DFT results

formula	case	method	remark	formation energy per NH replacing one O of the pristine slab, using NH₃ and producing H₂O (negative if favorable) [eV]
a free-standing (001) film of 6 cation layers cut from tetragonal (P42/nmc) Hf0.5Zr0.5O2	indexed on a 3.6 × 3.6 × 5.2 Å cell, Hf and Zr in alternate planes, with 1 × (O replaced by NH) on each face per 26 Å² cell	one-shot HSE06 on r²SCAN+rVV10 orbitals and geometries	not checked against measurements; the bare film is only metastable; it may have no barrier to the lower form; only metastable	0.999